Within LAK on r²SCAN geometries, GaAs (F-43m) with Mn replacing 3.12% of the Ga atoms (6.9×10²⁰ cm⁻³) (neutral dopants in a periodic supercell, lattice constants fixed at the undoped r2SCAN values, -43m site symmetry, without SOC) (remark: not checked against measurements) is found to have a Mn character at the bottom of the conduction band of 0.1 % and a spin splitting at the bottom of the conduction band (E_minority − E_majority) of 0.001 eV.